Simulation summary

We ran PBEsol on Si: the Si(001) surface with 1 C and 2 H added, and 2 Si removed, structure 9a76ef and found that its net change in energy since the start is -0.53 eV.
When Al2O3: the α-Al2O3(0001) surface with 2 F, 2 O and 2 H added, structure de1062 is calculated with PBEsol, the net change in energy since the start is -5.21 eV.
We ran PBEsol on HfO2: monoclinic HfO2 with 1 Ag, 1 F and 1 H added, in charge state +2, structure c6c303 and found that its net change in energy since the start is -1.22 eV.
We ran PBEsol on SiC: 4H-SiC with 1 C, 1 O and 1 P added, in charge state −1, structure 23a06c and found that its net change in energy since the start is -0.06 eV.